monoclinic BiSb₃SeTe₅ (Cm) by PBE+D3(BJ) => lattice parameter a 7.380 angstrom, b 4.261 angstrom, c lattice constant 19.89 angstrom
monoclinic V₂Nb₂CN₃ (Cm) by PET-MAD-S 1.6 (machine-learned potential) => lowest Γ-point phonon frequency excluding acoustic modes (imaginary reported as negative) 120.1 cm^-1